RhSi [Pnma], unsupported 0.31-nm-thick nanosheet with (010) faces, made, number of atomic layers N = 2 by PBEsol on rescaled r²SCAN geometries -> DOS at E_F 0.617 states/(eV atom)
MoSi2 [I4/mmm], unsupported 0.78-nm-thick nanosheet with (001) faces, made, 6 atomic layers thick, Si surface and Mo subsurface layers on each side, 1.29 Å apart before relaxation by r2SCAN -> DOS at E_F 0.289 states/(eV atom)
AlNi [Pm-3m], unsupported 0.74-nm-thick nanosheet with (111) faces, made, 9 atomic layers, Al-terminated on both sides, ordered H adlayer of 7.1 atoms/nm² on the top surface by RPBE on rescaled r²SCAN geometries -> density of states at the Fermi energy per conductor atom 0.403 states/(eV atom)
Mo2N [I41/amd], randomly placed Si atoms on Mo sites, 3.1 per 100 lattice sites, or 5% of the Mo sites by PBEsol (remark: the perfect host distorts too; even the perfect host changes shape in PBEsol, so it may not keep this structure) -> DOS at E_F 0.57 states/(eV atom)
WSi2 [I4/mmm], randomly placed interstitial H atoms, 5.8 per 100 lattice sites by LDA on PBEsol geometries -> DOS at E_F 0.19 states/(eV atom)
NTi [Fm-3m], unsupported 0.64-nm-thick nanosheet with (100) faces, made, 3-atomic-layer slab, ordered Cl adsorption on the top side at a coverage of 5.6 × 10¹⁴ atoms/cm² by r2SCAN -> density of states at the Fermi energy per conductor atom 0.332 states/(eV atom)
HfAl [Cmcm], antisite disorder, long-range order parameter 0.00, where 1 is ordered and 0 random by LDA on PBEsol geometries (remark: the lattice partly rebuilt itself on relaxing; a cell changed shape, which a film might not allow) -> DOS at E_F 0.68 states/(eV atom), energy per atom relative to the perfect crystal 0.186 eV atom⁻¹
AlRh [Pm-3m], suspended 1.33 nm diameter [111]-oriented nanowire, 54 atoms per unit cell, composition Al27Rh27 by PBEsol on rescaled r²SCAN geometries -> DOS at E_F 0.490 states/(eV atom)
Si3Ti5 [P6_3/mcm], Ti lattice sites left vacant at random, 10% of Ti sites, equivalent to 6.2 per 100 total lattice sites by r²SCAN on PBEsol geometries -> DOS at E_F 0.56 states/(eV atom)
Ir [Fm-3m], suspended 1.68 nm diameter [100]-oriented nanowire, 60 atoms in one repeat length by RPBE on rescaled r²SCAN geometries -> DOS at E_F 0.915 states/(eV atom)
Au [Fm-3m], free-standing 1.86 nm thick (100) film, 9 atomic layers by PBEsol on rescaled r²SCAN geometries -> DOS at E_F 0.282 states/(eV atom)
Ru [P6_3/mmc], unsupported 1.71-nm-thick nanosheet with (0001) faces, made, 8-atomic-layer slab, ordered F adsorption on the top side at a coverage of 7.9 × 10¹⁴ atoms/cm² by PBEsol on rescaled r²SCAN geometries -> density of states at the Fermi energy per conductor atom 0.917 states/(eV atom)
Mo3Si [Pm-3n], Mo lattice sites left vacant at random, 4% of Mo sites, equivalent to 3.1 per 100 total lattice sites by PBEsol -> DOS at E_F 0.50 states/(eV atom)
Al3Ti [I4/mmm], free-standing 0.64 nm thick (001) film, D022 structure, 3 atomic layers, both faces Al-terminated by PBEsol on rescaled r²SCAN geometries -> DOS at E_F 0.586 states/(eV atom)
CW [P-6m2], W lattice sites left vacant at random, 24% of W sites, equivalent to 11.8 per 100 total lattice sites by LDA on PBEsol geometries (remark: some light atoms bonded to each other; not fully relaxed) -> DOS at E_F 0.32 states/(eV atom)
MoP [P-6m2], unsupported 1.11-nm-thick nanosheet with (0001) faces, made, 7-atomic-layer slab with two Mo-terminated surfaces by PBEsol on rescaled r²SCAN geometries -> DOS at E_F 0.924 states/(eV atom)
RuAl [Pm-3m], antisite disorder, long-range order parameter 0.00, where 1 is ordered and 0 random by PBEsol (remark: run without spin, though such a defect may be magnetic; a cell changed shape, which a film might not allow) -> DOS at E_F 0.67 states/(eV atom), energy per atom relative to the perfect crystal 0.326 eV atom⁻¹
TiSi2 [Cmcm], antisite disorder, long-range order parameter 0.50, where 1 is ordered and 0 random by r²SCAN on PBEsol geometries (remark: the lattice partly rebuilt itself on relaxing; a cell changed shape, which a film might not allow) -> DOS at E_F 0.46 states/(eV atom), energy per atom relative to the perfect crystal 0.323 eV atom⁻¹
Ta [Im-3m], free-standing 3.98 nm thick (110) film, 17 atomic layers by PBEsol + non-self-consistent spin-orbit coupling on rescaled r²SCAN geometries -> DOS at E_F 1.31 states/(eV atom)
AlPd [P2_13], Al lattice sites left vacant at random, 12% of Al sites, equivalent to 6.2 per 100 total lattice sites by PBEsol -> DOS at E_F 0.37 states/(eV atom)
Cu [Fm-3m], unsupported 5.01-nm-thick nanosheet with (100) faces, made, number of atomic layers N = 28 by RPBE on rescaled r²SCAN geometries -> DOS at E_F 0.311 states/(eV atom)
HfN [Fm-3m], randomly placed Cl atoms on N sites, 2.9 per 100 lattice sites, or 6% of the N sites by LDA on PBEsol geometries -> DOS at E_F 0.32 states/(eV atom)
AsNb [I4_1md], unsupported 0.59-nm-thick nanosheet with (001) faces, made, thickness: 4 atomic layers, termination: asymmetric (Nb on top), adsorbate: H (ordered, top side only), coverage: 8.3 atoms/nm² by r2SCAN (remark: magnetic here, unlike the bulk, perhaps spuriously; functionals differ widely on its moments) -> density of states at the Fermi energy per conductor atom 0.376 states/(eV atom)
NbSi2 [P6222], randomly placed Nb vacancies, 3.2 per 100 lattice sites, or 10% of the Nb sites by LDA on PBEsol geometries -> DOS at E_F 0.30 states/(eV atom)
NiSi2 [Fm-3m], Ni lattice sites left vacant at random, 9% of Ni sites, equivalent to 2.9 per 100 total lattice sites by LDA on PBEsol geometries -> DOS at E_F 0.32 states/(eV atom)
Pd2Si [P-62m], unsupported 0.19-nm-thick nanosheet with (0001) faces, made, 1 atomic layer, both faces Pd/Si-terminated and cut 1.75 Å above the next Pd/Si layer by RPBE on rescaled r²SCAN geometries -> DOS at E_F 0.630 states/(eV atom)
a-Ir35Al65, quenched from the melt by LDA on PBEsol geometries (remark: a learned potential made the glass) -> density of states at the Fermi energy N(E_F) 0.32 states/(eV atom)
IrAl [Pm-3m], free-standing 1.84 nm diameter [110] nanowire, 84 atoms per repeat, as Al42Ir42 by r2SCAN -> DOS at E_F 0.284 states/(eV atom)
NiSi [Pnma], free-standing 0.84 nm thick (001) film, 12 atomic layers, both faces Si-terminated and cut 0.59 Å above the next Ni layer by PBEsol on rescaled r²SCAN geometries (remark: a slightly lower magnetic state may exist) -> DOS at E_F 0.548 states/(eV atom)
Rh [Fm-3m], unsupported 0.76-nm-thick nanosheet with (100) faces, made, 4-atomic-layer slab, ordered F adsorption on the top side at a coverage of 6.9 × 10¹⁴ atoms/cm² by RPBE on rescaled r²SCAN geometries (remark: functionals differ widely on its moments) -> density of states at the Fermi energy per conductor atom 1.88 states/(eV atom)
Al2Cu [I4/mcm], randomly distributed H interstitials, defect-to-lattice-site ratio 6.2:100 by LDA on PBEsol geometries -> DOS at E_F 0.30 states/(eV atom)
Ti [P6_3/mmc], random distribution of P on the Ti sublattice, defect-to-lattice-site ratio 6.2:100 by r²SCAN on PBEsol geometries (remark: many defects may have changed form on relaxing; a cell changed shape, which a film might not allow) -> DOS at E_F 0.96 states/(eV atom)